Simulation summary

Calculations on NaBe4As3 (P4/mmm) with LDA (remark: doubtful: the cell is unstable against strain in DFT) yield an elastic constant C11 of 159.9 GPa, an elastic constant C12 of 4.40 GPa, an elastic constant C13 of 20.03 GPa, an elastic constant C33 of 84.20 GPa and an elastic constant C44 of -8.55 GPa. With rSCAN, we obtain for AuC6F5 (Cmcm, No. 63) (remark: doubtful: it includes the strain energy of another functional's geometry) a formation energy of -0.72 eV per atom. Calculations on In4NAs3 (Pmm2, No. 25) with SevenNet-0 (machine-learned potential) yield a volume of 25.9 Å³ per atom. Calculations on MnFe4Co4Ni (P4mm, No. 99) (-1.5% uniaxial strain along [110]) with PBEsol yield a net magnetic moment of 1.25 μB per atom. With BLYP, we obtain for MgCd3Se3Te (Amm2, No. 38) (on the lattice of MgZn3Se3Te) (remark: doubtful: a control may not isolate what it is meant to, or may not be quite as described) a mean electron effective mass of 0.11 electron masses. With PET-OMat-S (machine-learned potential), we obtain for TaTiCo4Mo2 (P-4m2, No. 115) a bulk modulus of 189 GPa. With HSE06, we obtain for Ba2CdAs2 (Ibam, No. 72) a longest distance from Cd to its first shell of neighbours of 2.763 Å. With PBEsol, we obtain for Al4N2AsSb (Pmm2, No. 25) a bulk modulus of 98 GPa.